Al₄AsIn₂N₅ in Cm | PET-OMat-S (machine-learned potential) | E_form: -0.7 eV atom⁻¹
CuSc₂Si₂ in P4/mbm | HSE06 hybrid DFT | E_form: -0.7 eV atom⁻¹
KGaH4 in F-43m | DFT (PBEsol) | E_form: -0.2 eV atom⁻¹
S₈V₃W in P6̄m2 | DFT-LDA (remark: doubtful) | E_form: -1.1 eV atom⁻¹